Calculated properties

We ran TASK on Te substituting for I in NaICl2 (R-3m) (1 in 7) and found that its net spin moment of the cell is 1 μB and its largest spin moment on one atom is 0.420 μB.
When a neutral V_Co center in cubic SrLaCoH6 (#216) (36-atom cell) is calculated with HSEsol (remark: doubtful), the net spin moment of the cell is 5 μB.